Pb4CaS5 [No. 71] by GGA-PBEsol => conduction-band effective mass 0.25 mₑ
Nb3CN2 [No. 189], (10-10) face, 17.8 Å film by GGA-PBEsol => γ_surf 2.95 J m-2
Ru7Ta6 [No. 166], (10-11) face, 13.1 Å film by GGA-PBEsol => work function 4.26 eV
BiGaPt5 [No. 123], substitutional Sb impurity at the Bi site, 1 in 4 by HISS => electronic DOS in a window of about ±0.4 eV centered on the Fermi energy 0.178 states/eV per atom
VTiTa4O12 [No. 8] by r²SCAN => formation energy per atom -3.02 eV atom⁻¹
ordered Mg0.5Hg0.5Te [No. 122], (1 1 0) face, 6.8 Å film by HSE => γ_surf 0.25 J m-2
Ru2Al3 [I4/mmm], Cd substituting for Ru, 1 in 10 by GGA-PBEsol => ΔE_sub 2.20 eV
ZrTiO4 [P21], (001) surface, 10.2 Å film by GGA-PBEsol => γ_surf 2.52 J m-2